Calculated properties

Crystal; Space group; Case; Functional; Result
MoZrN2; P-6m2, hexagonal; (11-20) surface, d_slab = 5.9 Å; LDA; density of states within about 0.2 eV of the Fermi level 0.730 states/eV per atom
MoSeTe; P-3m1, trigonal; S_Se defect, 1 of 8 replaced; HSE06@PBE; "calculated widest gap near the Fermi level 0.773 eV; calculated gap between filled and empty levels 0.773 eV"